r2SCAN meta-GGA run on Cu5Ge2 in Cmcm finished: degree of elongation of the equilibrium particle shape = 1.11, flatness of the equilibrium crystal shape = 1.071, area-averaged γ of the equilibrium crystal shape (ECS) = 1.06 J/m^2, energy of formation of a 5 nm nanocrystal = 0.184 eV/atom, Wulff crystal sphericity = 0.95
r2SCAN meta-GGA run on Sc5Hf5Si6 in Amm2 finished: degree of elongation of the equilibrium particle shape = 1.03, flatness of the equilibrium crystal shape = 1.078, area fraction of the dominant facet family in the Wulff shape = 31 %, area-averaged γ of the equilibrium crystal shape (ECS) = 1.78 J/m^2, energy of formation of a 5 nm nanocrystal = -0.497 eV/atom, Wulff crystal sphericity = 0.95
r²SCAN+D4 run on Bi2Se in P-3m1 finished: degree of elongation of the equilibrium particle shape = 1, flatness of the equilibrium crystal shape = 2.27, area fraction of the dominant facet family in the Wulff shape = 54 %, area-averaged γ of the equilibrium crystal shape (ECS) = 0.33 J/m^2, energy of formation of a 5 nm nanocrystal = -0.135 eV/atom, Wulff crystal sphericity = 0.78
r2SCAN meta-GGA run on orthorhombic CuNb2 in Fmmm finished: degree of elongation of the equilibrium particle shape = 1.04, flatness of the equilibrium crystal shape = 1.02, area-averaged γ of the equilibrium crystal shape (ECS) = 2.16 J/m^2, energy of formation of a 5 nm nanocrystal = 0.302 eV/atom, Wulff crystal sphericity = 0.95
r²SCAN+rVV10 run on cubic Ni in Fm-3m finished: degree of elongation of the equilibrium particle shape = 1, flatness of the equilibrium crystal shape = 1, area fraction of the dominant facet family in the Wulff shape = 57 %, area-averaged γ of the equilibrium crystal shape (ECS) = 2.643 J/m^2, energy of formation of a 5 nm nanocrystal = 0.218 eV/atom, Wulff crystal sphericity = 0.94 [experiment: mean surface energy 2.28 J/m²]
r²SCAN+rVV10 run on monoclinic Bi2AuRb in P2/m finished: degree of elongation of the equilibrium particle shape = 1.19, flatness of the equilibrium crystal shape = 1.08, area fraction of the dominant facet family in the Wulff shape = 32 %, area-averaged γ of the equilibrium crystal shape (ECS) = 0.378 J/m^2, energy of formation of a 5 nm nanocrystal = -0.162 eV/atom, Wulff crystal sphericity = 0.92
r²SCAN+rVV10 run on tetragonal CaBaTe4 in P4/nbm finished: degree of elongation of the equilibrium particle shape = 1, flatness of the equilibrium crystal shape = 1.09, area fraction of the dominant facet family in the Wulff shape = 34 %, area-averaged γ of the equilibrium crystal shape (ECS) = 0.54 J/m^2, energy of formation of a 5 nm nanocrystal = -1.186 eV/atom, Wulff crystal sphericity = 0.955
r²SCAN+rVV10 run on orthorhombic In4NiSr in Cmcm finished: degree of elongation of the equilibrium particle shape = 1.01, flatness of the equilibrium crystal shape = 1.004, area fraction of the dominant facet family in the Wulff shape = 32 %, area-averaged γ of the equilibrium crystal shape (ECS) = 0.98 J/m^2, energy of formation of a 5 nm nanocrystal = -0.228 eV/atom, Wulff crystal sphericity = 0.96
r2SCAN meta-GGA run on orthorhombic Zr2BN in Cmcm finished: degree of elongation of the equilibrium particle shape = 1.02, flatness of the equilibrium crystal shape = 1.27, area fraction of the dominant facet family in the Wulff shape = 52.8 %, area-averaged γ of the equilibrium crystal shape (ECS) = 1.88 J/m^2, energy of formation of a 5 nm nanocrystal = -1.157 eV/atom, Wulff crystal sphericity = 0.86
r²SCAN+rVV10 run on orthorhombic CuSbS in Pnma finished: degree of elongation of the equilibrium particle shape = 1.08, flatness of the equilibrium crystal shape = 1.099, area fraction of the dominant facet family in the Wulff shape = 18 %, area-averaged γ of the equilibrium crystal shape (ECS) = 0.51 J/m^2, energy of formation of a 5 nm nanocrystal = -0.102 eV/atom, Wulff crystal sphericity = 0.96
r2SCAN meta-GGA run on rhombohedral GaRh3Y2 in R-3m finished: degree of elongation of the equilibrium particle shape = 1.03, flatness of the equilibrium crystal shape = 1, area fraction of the dominant facet family in the Wulff shape = 18 %, area-averaged γ of the equilibrium crystal shape (ECS) = 1.635 J/m^2, energy of formation of a 5 nm nanocrystal = -0.683 eV/atom, Wulff crystal sphericity = 0.98
r2SCAN meta-GGA run on TiMnGe in P-62m finished: degree of elongation of the equilibrium particle shape = 1, flatness of the equilibrium crystal shape = 1.08, area-averaged γ of the equilibrium crystal shape (ECS) = 1.77 J/m^2, energy of formation of a 5 nm nanocrystal = -0.369 eV/atom, Wulff crystal sphericity = 0.95
r2SCAN meta-GGA run on orthorhombic TiHf in Cmcm finished: degree of elongation of the equilibrium particle shape = 1.01, flatness of the equilibrium crystal shape = 1.01, area fraction of the dominant facet family in the Wulff shape = 21.2 %, area-averaged γ of the equilibrium crystal shape (ECS) = 1.95 J/m^2, energy of formation of a 5 nm nanocrystal = 0.320 eV/atom, Wulff crystal sphericity = 0.96
r²SCAN+rVV10 run on cubic Laves phase Al2La in Fd-3m finished: degree of elongation of the equilibrium particle shape = 1, flatness of the equilibrium crystal shape = 1, area-averaged γ of the equilibrium crystal shape (ECS) = 1.293 J/m^2, energy of formation of a 5 nm nanocrystal = -0.327 eV/atom, Wulff crystal sphericity = 0.98
r2SCAN meta-GGA run on orthorhombic Ir2OsZr5 in Amm2 finished: degree of elongation of the equilibrium particle shape = 1, flatness of the equilibrium crystal shape = 1.17, area-averaged γ of the equilibrium crystal shape (ECS) = 1.869 J/m^2, energy of formation of a 5 nm nanocrystal = -0.401 eV/atom, Wulff crystal sphericity = 0.97
r²SCAN+rVV10 run on monoclinic Sc5SbTe5 in C2/m finished: degree of elongation of the equilibrium particle shape = 1.05, flatness of the equilibrium crystal shape = 1.12, area fraction of the dominant facet family in the Wulff shape = 36 %, area-averaged γ of the equilibrium crystal shape (ECS) = 0.565 J/m^2, energy of formation of a 5 nm nanocrystal = -1.229 eV/atom, Wulff crystal sphericity = 0.82
r2SCAN meta-GGA run on hexagonal Ti4AlN3 in P63/mmc finished: degree of elongation of the equilibrium particle shape = 1.32, flatness of the equilibrium crystal shape = 1, area fraction of the dominant facet family in the Wulff shape = 48 %, area-averaged γ of the equilibrium crystal shape (ECS) = 2.17 J/m^2, energy of formation of a 5 nm nanocrystal = -1.442 eV/atom, Wulff crystal sphericity = 0.92
r²SCAN+rVV10 run on monoclinic Al2Sr3As4 in C2/c finished: degree of elongation of the equilibrium particle shape = 1.05, flatness of the equilibrium crystal shape = 1.126, area fraction of the dominant facet family in the Wulff shape = 20 %, area-averaged γ of the equilibrium crystal shape (ECS) = 0.77 J/m^2, energy of formation of a 5 nm nanocrystal = -1.004 eV/atom, Wulff crystal sphericity = 0.93
r2SCAN meta-GGA run on orthorhombic Zr2S3 in Fddd finished: degree of elongation of the equilibrium particle shape = 1.08, flatness of the equilibrium crystal shape = 1, area fraction of the dominant facet family in the Wulff shape = 51 %, area-averaged γ of the equilibrium crystal shape (ECS) = 0.609 J/m^2, energy of formation of a 5 nm nanocrystal = -1.756 eV/atom, Wulff crystal sphericity = 0.87
r2SCAN meta-GGA run on Sr2GaSbO6 in I4/m finished: degree of elongation of the equilibrium particle shape = 1, flatness of the equilibrium crystal shape = 1, area-averaged γ of the equilibrium crystal shape (ECS) = 1.36 J/m^2, energy of formation of a 5 nm nanocrystal = -2.341 eV/atom, Wulff crystal sphericity = 0.96
r2SCAN meta-GGA run on orthorhombic AgCs2F4 in Cmce finished: degree of elongation of the equilibrium particle shape = 1, flatness of the equilibrium crystal shape = 1.74, area fraction of the dominant facet family in the Wulff shape = 47 %, area-averaged γ of the equilibrium crystal shape (ECS) = 0.19 J/m^2, energy of formation of a 5 nm nanocrystal = -2.285 eV/atom, Wulff crystal sphericity = 0.794
r²SCAN+rVV10 run on orthorhombic In4Cu3Sr8N5 in Immm finished: degree of elongation of the equilibrium particle shape = 1.05, flatness of the equilibrium crystal shape = 1.04, area fraction of the dominant facet family in the Wulff shape = 28 %, area-averaged γ of the equilibrium crystal shape (ECS) = 0.86 J/m^2, energy of formation of a 5 nm nanocrystal = -0.500 eV/atom, Wulff crystal sphericity = 0.91
r2SCAN meta-GGA run on orthorhombic BiZr in Cmcm finished: degree of elongation of the equilibrium particle shape = 1.07, flatness of the equilibrium crystal shape = 1.28, area fraction of the dominant facet family in the Wulff shape = 31 %, area-averaged γ of the equilibrium crystal shape (ECS) = 0.905 J/m^2, energy of formation of a 5 nm nanocrystal = -0.289 eV/atom, Wulff crystal sphericity = 0.91
r2SCAN meta-GGA run on orthorhombic WY2O6 in P212121 finished: degree of elongation of the equilibrium particle shape = 1.181, flatness of the equilibrium crystal shape = 1.02, area fraction of the dominant facet family in the Wulff shape = 80 %, area-averaged γ of the equilibrium crystal shape (ECS) = 0.95 J/m^2, energy of formation of a 5 nm nanocrystal = -3.192 eV/atom